Computed values

ZrSi₂ [Cmcm], neutral v_{Zr}, Zr chemical potential set to that of the pure element by PBEsol on rescaled r2SCAN geometries (remark: not checked against measurements) → ΔE_f 3.68 eV
the reaction SiHBr3* → SiBr3* + H* on W(110) by harmonic transition-state theory on optB88-vdW//rev-vdW-DF2 (remark: the same calculation in rev-vdW-DF2 missed its lab check on barriers; it probably has a faster way to split; the saddle is mainly another motion than the bond's breaking) → log10 of the rate constant of the forward reaction in s⁻¹ at 200 °C 10.4, log10 of the rate constant of the forward reaction in s⁻¹ at 300 °C 10.7, log10 of the rate constant of the forward reaction in s⁻¹ at 400 °C 10.9, log10 of the reverse rate constant in s⁻¹ at 300 °C, per site at unit coverages -7.6, log10 γ at 300 °C, γ = reaction probability per gas-surface collision 0.0
RhSi [Pnma], (101) surface, outer planes as cut: Si/Rh2/Rh2/Si at depths of 0.0/0.2/1.9/2.2 Å, axes: 5.6 × 3.1 × 6.4 Å by optB88-vdW//rev-vdW-DF2 (remark: not checked against measurements) → electron work function 4.74 eV
unsupported 2-cation-layer HfO₂ (110) slab cleaved from the tetragonal P42/nmc phase, indices referred to a 3.6 × 3.6 × 5.2 Å cell, in-plane lattice parameters optimized, as-cut areas used, clean surfaces, symmetry-constrained by LDA on r2SCAN+rVV10 geometries (remark: not checked against measurements; the film left that phase as it relaxed, and what it became depends on the search) → surface excess energy per unit area relative to the parent crystal, averaged over both sides 2.286 J/m2, relative energy ΔE referenced to monoclinic P21/c bulk 1969.4 meV per cation, abs(E_vac(top face) − E_vac(bottom face)) 0.00 eV
beta1-Ni₃Si, r2SCAN-relaxed structure by HSE06 → ρλ at constant λ 32.6 ×10⁻¹⁶ Ω m²
Mo(CH2CHCH2)Cp(CO)2 adsorbed on Mo(110) precovered with 1.7 (Cp) per nm², 1.75 nm² cell by rev-vdW-DF2 (remark: an adsorbed state may be short-lived) → shortest Mo_ads–Mo_surf distance 2.65 Å, nearest surface Mo distance from adsorbate C 2.10 Å, nearest surface Mo distance from adsorbate H 2.07 Å, nearest surface Mo distance from adsorbate O 2.08 Å, internal C-H bond length of the adsorbate 1.16 Å, longest Mo–C bond in the adsorbed species 2.60 Å
α-GaN, Ge_{N}, charge 0, spin 1/2, about C1 symmetry, nucleus: Ga with 3 N at 1.95 Å and 1 Ge at 2.24 Å, 2.24 Å from the atom with the most spin by r2SCAN on HSE06 geometries (remark: the isotropic part lacks core polarization; in a test radical the isotropic part was over 25% off the all-electron value) → isotropic hf interaction constant a of ⁶⁹Ga -63.6 MHz, Ga-69 dipolar hyperfine constant A_dip (A∥ = A_iso + 2A_dip) -2.18 MHz
hydrogenated amorphous silicon carbonitride (SiCN:H) with 39% H (modelled as Si36N22C28H54), reaction Si-N + HBr → Si-Br + H-N of one molecule with one Si-N bond, at one 1.76 Å bond picked as typical, with the attacked Si bonded to 1 H, 1 N and 2 C, and the leaving N to 3 Si at angles of 106° and 117° to the bond by rev-vdW-DF2 on r2SCAN+rVV10 geometries (remark: barely checked against measurements; the glass is a bond-switching model; probably about 0.2 eV too low, to judge by coupled cluster on molecules; the highest of 2 saddles) → transition-state energy relative to the gas-phase molecule and pristine glass 0.34 eV
dried non-crystalline SiO₂ with strained, surface-exposed Si and free OH at an areal density of 1.4 nm⁻², F atom (in CF2; bonded to C; one of 2 alike) of reacted CF2 (inserted into a surface Si-O bond), surface concentration Γ = 0.69 nm⁻² by HSE06 ΔSCF on r2SCAN+rVV10 geometries (remark: not checked against measurements; one small patch, and a learned potential made the glass; the surface is metastable, as it has a lower form; other products may be lower) → F 1s XPS chemical shift referenced to the F atom bonded to C in the free CF₂ molecule -2.63 eV
5-layer stack of GaS in AbbA CaaC AbbA CaaC AbbA stacking, registry given bottom first, anions in caps by r2SCAN+rVV10 → interlayer spacing between layers 1 and 2 from the bottom (nearest atomic planes) 3.190 Å, interlayer spacing between layers 2 and 3 from the bottom (nearest atomic planes) 3.180 Å, interlayer spacing between layers 3 and 4 from the bottom (nearest atomic planes) 3.180 Å, interlayer spacing between layers 4 and 5 from the bottom (nearest atomic planes) 3.190 Å
surface reaction IrF₆_ads → IrF₅_ads + F_ads on Ir(111) with 7.8 × 10¹⁴ cm⁻² of preadsorbed Si, slab area 1.03 × 10⁻¹⁴ cm² per cell by harmonic transition-state theory on rev-vdW-DF2 (remark: this method missed its lab check on clean surfaces' barriers; the surface itself rearranges; may be too fast, as any rise to the separated fragments isn't counted; further bonds break past the saddle) → log10 γ at 300 °C, γ = reaction probability per gas-surface collision 0.0
gas-phase reaction MoOCl4 + cyclo[CH2SiH2CH2SiH2] → MoO(CH2SiH2CH2SiH2Cl)Cl3, second reactant: a molecular model of a carbosilane ring of two Si; surface modeled: a low-k organosilicate by ωB97M-V//ωB97X-D3(BJ) (ωB97X-V for some structures) (remark: not checked against measurements) → activation enthalpy ΔH‡ at 298 K for the singlet pathway from isolated reactants 105.8 kJ/mol
indium zinc oxide (amorphous, 1 In per 2 Zn), O atom (bonded to 2 In and 2 Zn at 2.00 to 2.26 Å), defect-free quenched configuration #2 by HSE06 on r2SCAN geometries (remark: such values missed their lab check; a learned potential made the glass) → C_Q (e²qQ/h) of ¹⁷O 3.07 MHz
Ti(N(CH3)2)2(NH3)Cl adsorbed on N/Ti-terminated TiN(100) by optB88-vdW//rev-vdW-DF2 (remark: the same calculation in rev-vdW-DF2 missed its lab check) → ΔE_f (vs. Ti(s), CH₄(g), NH₃(g), HCl(g), H₂(g)) -2.05 eV
rock salt GaN with Ca on 12.5% of the cation sites and Zr on 12.5% of the cation sites, stress-free, one quasi-random Ga36Ca6Zr6N48 cell by r2SCAN+rVV10 → effective coordination number of Ga 4.3, average bond length of Ga 2.027 Å, effective coordination number of Zr 5.3, average bond length of Zr 2.186 Å, effective coordination number of Ca 5.7, average bond length of Ca 2.428 Å
the gas-phase dissociative ionization e⁻ + W(OH) → W⁺ + OH + 2 e⁻ by PBE0-D3(BJ)//ωB97X-D3(BJ) (remark: not checked against measurements; a ground state's spin is unsure) → thermochemical threshold E_th(0 K) 11.89 eV